Within r²SCAN, ScSnH (P6̄m2) is found to have a mean Sc Bader volume of 11.3 Å^3, a mean Sn Bader volume of 30.2 Å^3 and a mean H Bader volume of 7.3 Å^3.
C₁₀H₁₅NO₂S (P2₁) was studied in r2SCAN+rVV10, where its mean C Bader volume equals 10.0 Å^3, its mean H Bader volume equals 5.9 Å^3, its mean O Bader volume equals 17.3 Å^3, its mean N Bader volume equals 17.9 Å^3 and its mean S Bader volume equals 7.3 Å^3.